Computed values

Compound & Symmetry & System & Method & Remark & Result \\
\hline
monoclinic ZrO$_2$($\bar{1}$11), hydroxylated (4.5 bridging OH per nm²) & - & tricarbonyl(1,3-cyclohexadiene)ruthenium adsorbed, 1.33 nm² periodic slab, gas held at 10 Pa & transition-state theory on optB88-vdW//r2SCAN+rVV10 & not checked against measurements & common logarithm of the fraction of sites occupied by the intact molecule at equilibrium at 250 °C, disregarding reactions -6.6 \\
polar o-Hf$_{0.5}$Zr$_{0.5}$O$_2$ with 9.38% of the cations replaced by Ni and 4.69% of the O sites left vacant as compensation & - & fully relaxed, single Zr$_{15}$Hf$_{14}$Ni$_3$O$_{61}$ SQS & r2SCAN & - & orientationally averaged static dielectric constant, clamped cell 23.4; low-frequency dielectric constant along [100], the long axis, at constant strain 19.8; static dielectric constant along b at fixed strain 24.3; clamped static relative permittivity along the polar axis c 26.2 \\
aqueous C3H7NO3 & - & singlet, protonated at alcohol O and amine N; ligand, in any protonation state: L-serinate & B3LYP-D4/C-PCM with no outer waters & - & bond length r(O-H) at the H bearing the most positive charge 0.970 angstrom; zero-point energy 299.2 kJ/mol \\
O vacancy decorated with NH near the interface of amorphous HfO$_2$ on amorphous In$_3$GaZn$_2$O$_8$ & - & depth in a-In$_3$GaZn$_2$O$_8$ = 0.5 Å, relative to interface 1 & HSE06 & one site in one model; a lower structure may be missing; not checked against measurements & E$_{bind}$ relative to a free NH radical (E$_F$ = E$_V$ + E$_g$/2 in amorphous In$_3$GaZn$_2$O$_8$, positive if exothermic) 3.26 eV \\
zincblende GeSi & F$\bar{4}$3m & Ni replacing Si ($\mathrm{Ni_{Si}}$), modeled as ordered, uncharged defects at 1E20/cm³ & r2SCAN + T-matrix and Boltzmann transport & this method missed its lab check; rough, as its electronic state depends on the k-points; the real, disordered material conducts heat much less well & mean phonon relaxation rate due to defect scattering at 0.5 THz 2.3 ns⁻¹; mean phonon relaxation rate due to defect scattering at 1 THz 590 ns⁻¹; mean phonon relaxation rate due to defect scattering at 1.5 THz 150 ns⁻¹; mean phonon relaxation rate due to defect scattering at 2 THz 84 ns⁻¹; mean phonon relaxation rate due to defect scattering at 3 THz 100 ns⁻¹; mean phonon relaxation rate due to defect scattering at 4 THz 93 ns⁻¹ \\
NiSi2 & Fm-3m & off-center F on Si's site & PBEsol & not checked against measurements; the real crystal may never be dilute in its defects & relative formation energy of F (most stable site = 0) under extreme Ni-rich conditions, at which a native defect forms at no energy cost 0.00 eV; relative formation energy of F (most stable site = 0) under extreme Si-rich conditions, at which a native defect forms at no energy cost 0.88 eV; formation energy relative to the most stable F site, at the midpoint of the chemical potential range 0.00 eV \\
vacant O site in amorphous In–Ga–Zn oxide (In:Ga:Zn = 1:1:2) & - & 162-atom supercell, sample 5 & HSE06 (relaxed in HSE06) & a learned potential made the glass; not checked against measurements; the RPA puts such levels lower in energy & E$_C$ − ε(+2/0) with each charge state at its lowest-energy site 0.21 eV \\
threefold-coordinated Si with a dangling bond and three Si neighbours near the interface of SiO$_2$ with Si$_{0.75}$Ge$_{0.25}$(001) pseudomorphically strained to Si & - & 0.8 Å into the Si0.75Ge0.25 from interface 2, total charge -1, reaction: Si-H + H in a bond of the channel → bare Si + H2 & r2SCAN & one path at one site in one model; the bonds that change differ from those named; the reactants have a lower arrangement; the same calculation in HSE06 missed its lab check & E$_a$ (forward) 0.80 eV \\
the gas-phase reaction MoOF2 → MoF2 + O & - & - & CCSD(T)//PBE0-D3(BJ) & not checked against measurements & 298 K enthalpy of reaction 660.2 kJ/mol \\
amorphous InGaZnO_x (In/Ga/Zn molar ratio 2/1/1) & - & Ga atom (bonded to 4 O; 2.97 Å from the defect) at an O vacancy holding one H (charge +1; as H on metal; the missing O was bonded to 1 In, 1 Ga and 1 Zn; nearest metals Zn at 1.7 Å, In at 2.1 Å, Ga at 2.5 Å, Ga at 3.0 Å and Zn at 3.6 Å) & LAK on r2SCAN geometries & such values missed their lab check; a learned potential made the glass; includes a lasting rearrangement of the glass & ⁷¹Ga quadrupole coupling C_Q (eQV_zz/h) 30.1 MHz \\
bulk o-Hf$_{0.5}$Zr$_{0.5}$O$_2$ (space group Pca2_1) & - & ordered alloy, stress-free & PBEsol on r2SCAN+rVV10 geometries & not checked against measurements & computed bandgap energy 4.0 eV \\
Si$_{44}$N$_{62}$H$_{26}$ model of a-SiN:H with 20% hydrogen content & - & reaction Si-N + NH3 → Si-NH2 + H-N of one molecule with one Si-N bond, initial state with the molecule next to one typical site: 1.75 Å bond, target Si with 4 N neighbors, leaving N with 3 Si neighbors, angles to the bond 116° and 125° & r2SCAN+rVV10 & the glass is a bond-switching model & Si(attacked)–N(leaving) distance 1.75 angstrom; distance from the molecule-derived N to the attacked Si site 4.20 angstrom; r(N_mol···H_transferred) 1.02 angstrom; N···H distance (leaving atom to transferred atom) 4.91 angstrom \\
Mo self-diffusion along the coincidence interface of Mo(110) with Ti-terminated TiN(111) & - & coincidence-site match of 14:13 surface cells, θ = 0.8°, TiN strain 0.2%, -2.7% & PBEsol & the same calculation in r2SCAN missed its lab check; an idealized interface & molybdenum vacancy formation energy 2.83 eV; Mo self-interstitial atom formation energy 4.84 eV \\
rutile MgF2 & P42/mnm & W on Mg's site & HSE06 & spin-orbit coupling matters here, and is left out; less sure for a partly filled d or f shell; a charge may not be stable; the host's gap may be too narrow & ε(0/2-) − E$_v$ 9.20 eV; E$_c$ − ε(0/2-) 0.27 eV \\
triply charged cation [Al(C$_6$H$_{16}$NO$_3$)(OH)(H$_2$O)$_4$]³⁺ in water & - & octahedral, singlet, ligand bound by 1 alcohol OH, protonated at alcohol O ×2, amine N and coordinated alcohol O; ligand, in any protonation state: triethanolamine & B3LYP-D4/C-PCM with 12 explicit outer waters & - & mean bond length from Al to the ligand's alcohol OH 1.979 Å; mean Al–OH bond distance 1.826 angstrom; average Al–O distance to the coordinated water molecules 1.914 angstrom; number of H-bonds donated by the solute to the outer waters 9; number of solute–outer water hydrogen bonds with the solute as acceptor 2 \\
aminated monoclinic HfO$_2$(001) with 3.8 nm⁻² of bridging NH$_2$ and 3.8 nm⁻² of bridging OH & - & etch step *Hf + *OH + HF(g) + H2O(g) → *Hf-F + H2O(g) + H2O(g) (HF turning OH into H2O, with H2O as the proton's relay), A = 1.06 nm² per surface cell & r2SCAN+rVV10 & not checked against measurements; a barrierless path may exist; other bonds change too; the surface is metastable, as it has a lower form & E$_a$,rev (from the adsorbed products) 0.82 eV; highest overall barrier between any state and a later state, with the desorption step counted 1.67 eV \\